Simulation summary

When AlBa2 (No. 189) is calculated with DFT (LDA), the calculated E_gap is 0.00 eV. When Sn4AuAg5Sb4 (No. 2) is calculated with PET-MAD-S 1.6 (machine-learned potential) (remark: doubtful: a label or description may not fit the structure that was computed), the E_mix (ref. Au3Sn2Sb2 and Ag3Sn2Sb2, both C2/m) is -0.424 meV/atom.